## wurtzite-stannite Ag2HgSnSe4
DFT-HSE06 results
calculated E_g: 0.4 eV

## MgIrSn3 (P3121)
DFT-PBE results
calculated E_g: 0.0 eV

## CaIn2Sb2 (P63/mmc)
DFT-HSE06 results
calculated E_g: 0.0 eV

## NaBC (P63/mmc)
evGW0 results
calculated E_g: 1.9 eV